bare (100) face of TiN, reaction Si2Cl6 → Si(SiCl3)Cl2* + Cl* at a full inhibitor layer of aniline (bound by aniline → C6H6N* + ½ H2; 4.5 per nm²), less one molecule per cell,, surface cell area 1.78 nm², p = 10 Pa | transition-state theory on optB88-vdW//r²SCAN+rVV10 (remark: not checked against measurements; from a constrained structure, not a true saddle; the product can fall back, so it assumes a further step that takes 1 s; the top may be a constrained point on the way into the layer; with estimated vibrations) | log10 of the net rate per site in s⁻¹, ignoring competing reactions (250 °C) -1.1 | log10 of the net rate per site in s⁻¹, ignoring competing reactions (400 °C) -2.2 | log10 of the net rate per site in s⁻¹, ignoring competing reactions (550 °C) -4.2
amorphous HfO2 with a surface F density of 6.7 nm⁻², reaction [C4H9S]* + MoCl5 → Cl* + [C4H9S]MoCl4 at a full inhibitor layer of butanethiol (bound by BuSH + F* → C4H9S* + HF; 4.2 per nm²), less one molecule per cell,, surface cell area 1.19 nm², p = 10 Pa | transition-state theory on optB88-vdW//r²SCAN+rVV10 (remark: not checked against measurements; from a constrained structure, not a true saddle; one patch of a glass that a learned potential made; the slab has a lower form; the top may be a constrained point on the way into the layer; with estimated vibrations) | log10 of the net rate per site in s⁻¹, ignoring competing reactions (250 °C) 3.4 | log10 of the net rate per site in s⁻¹, ignoring competing reactions (400 °C) 2.4 | log10 of the net rate per site in s⁻¹, ignoring competing reactions (550 °C) 1.7
methylated amorphous SiO2 (a model of SiOCH), with 2.8 Si-CH3 and 1.4 OH per nm², carrying the product of O-H* + MoCp2H2 → O-MoH2(C5H5)* + CpH, reaction MoH2(C5H5)* + H2 → MoH3(C5H5)* + H* (with that H on an atom that held the fragment), surface cell area 1.45 nm², p = 10 Pa | transition-state theory on optB88-vdW//r²SCAN+rVV10 (remark: not checked against measurements; one patch of a glass that a learned potential made; the product can fall back, so it assumes a further step that takes 1 s; the slab may have a lower form; with estimated vibrations) | log10 of the net rate per site in s⁻¹, ignoring competing reactions (150 °C) -26.1 | log10 of the net rate per site in s⁻¹, ignoring competing reactions (250 °C) -23.3 | log10 of the net rate per site in s⁻¹, ignoring competing reactions (350 °C) -21.4 | log10 of the net rate per site in s⁻¹, ignoring competing reactions (450 °C) -20.0
W (110), bare, reaction HfCl4 → HfCl3* + Cl* at a full inhibitor layer of (dimethylamino)dimethyl(3,3,3-trifluoropropyl)silane (bound by SiMe2(C2H4CF3)(NMe2) → SiC6H13NF3* + CH3*; 1.3 per nm²), less one molecule per cell,, surface cell area 1.48 nm², p = 10 Pa | transition-state theory on rev-vdW-DF2//r²SCAN+rVV10 (remark: not checked against measurements; the product can fall back, so it assumes a further step that takes 1 s; with estimated vibrations) | log10 of the net rate per site in s⁻¹, ignoring competing reactions (150 °C) 1.2 | log10 of the net rate per site in s⁻¹, ignoring competing reactions (250 °C) 1.1 | log10 of the net rate per site in s⁻¹, ignoring competing reactions (350 °C) 1.0
Cu (111), bare, reaction Al(iBu)3 → Al(iBu)2* + iBu* (Al(iBu)3 = triisobutylaluminium), surface cell area 1.48 nm², p = 10 Pa | transition-state theory on r²SCAN+rVV10 (remark: this method missed its lab check on sticking probabilities; the product can fall back, so it assumes a further step that takes 1 s) | log10 of the net rate per site in s⁻¹, ignoring competing reactions (150 °C) 1.5 | log10 of the net rate per site in s⁻¹, ignoring competing reactions (250 °C) 1.4 | log10 of the net rate per site in s⁻¹, ignoring competing reactions (350 °C) 1.2 | log10 of the net rate per site in s⁻¹, ignoring competing reactions (450 °C) -0.2
Si(100)(2×1) saturated with one NH2/H pair per dimer (all NH2 on one side of the row), reaction Si-H* + Ru(tmm)(CO)3 → Si-Ru(CO)3(tmm·H)* (Ru(tmm)(CO)3 = tricarbonyl(trimethylenemethane)ruthenium) at a full inhibitor layer of butanethiol (bound by BuSH + NH2* → C4H9S* + NH3; 3.4 per nm²), less one molecule per cell,, surface cell area 1.18 nm², p = 10 Pa | transition-state theory on rev-vdW-DF2//r²SCAN+rVV10 (remark: not checked against measurements; its electronic state is in doubt; the product can fall back, so it assumes a further step that takes 1 s; with estimated vibrations) | log10 of the net rate per site in s⁻¹, ignoring competing reactions (150 °C) -15.1 | log10 of the net rate per site in s⁻¹, ignoring competing reactions (250 °C) -14.3 | log10 of the net rate per site in s⁻¹, ignoring competing reactions (350 °C) -14.3
a-Si3N4 with 4.3 NH2/nm² and 4.3 NH/nm², reaction [C9H21NO3Si]H* + HfCl4 → [C9H21NO3Si]HfCl3* + HCl at a full inhibitor layer of (3-aminopropyl)triethoxysilane (bound by APTES → SiC9H22NO3* + H*; 1.7 per nm²), surface cell area 1.16 nm², p = 10 Pa | transition-state theory on HSE06-D3(BJ)//r²SCAN+rVV10 (remark: not checked against measurements; from a constrained structure, not a true saddle; its edge-sharing tetrahedra may be unusually reactive; one patch of a glass that a learned potential made; the products lie above the transition state; the reference layer relaxed to a lower form; the slab has a lower form; with estimated vibrations) | log10 of the net rate per site in s⁻¹, ignoring competing reactions (150 °C) -8.5 | log10 of the net rate per site in s⁻¹, ignoring competing reactions (250 °C) -4.4 | log10 of the net rate per site in s⁻¹, ignoring competing reactions (350 °C) -1.6
bare Ru(0001), reaction Hf(NMe2)4 → C8H23HfN4* + H* (by C-H scission; Hf(NMe2)4 = tetrakis(dimethylamido)hafnium) at a full inhibitor layer of 1-octanethiol (bound by OctSH → C8H17S* + ½ H2; 5.7 per nm²), less one molecule per cell,, 1.57 nm² cell, gas at 10 Pa | transition-state theory on rev-vdW-DF2//r²SCAN+rVV10 (remark: not checked against measurements; from a constrained structure, not a true saddle; the final products' energy is unknown; the reference layer relaxed to a lower form; with estimated vibrations) | log10 of the net rate per site in s⁻¹, ignoring competing reactions (150 °C) -39.8 | log10 of the net rate per site in s⁻¹, ignoring competing reactions (250 °C) -33.5 | log10 of the net rate per site in s⁻¹, ignoring competing reactions (350 °C) -29.2